- a-In2O3, O atom (bonded to 4 In; 3.98 Å from the defect) at an O vacancy holding one H (charge +1; as H on metal; the missing O was bonded to 4 In; nearest metals In at 2.1 Å, In at 2.1 Å, In at 2.4 Å, In at 2.5 Å and In at 3.5 Å): LAK on r2SCAN geometries (remark: such values missed their lab check; a learned potential made the glass) quadrupole coupling C_Q of ¹⁷O -1.95 MHz
- Mn-segregated Ru(0001)/TaN(0001) coincidence interface, with TaN in the WC prototype and N-terminated, interfacial solute density of one atom per 1.01 nm², 16:13 surface cells in coincidence at 13.9°, TaN side strained by 2.2% and 2.2%: DFT-PBEsol (remark: the same calculation in r2SCAN missed its lab check; an idealized interface, with no sites tried inside the TaN; the fracture surfaces are metastable) Rice-Wang change in the work of separation per solute atom (negative if embrittling) (solute on the Ru fracture surface) 0.57 eV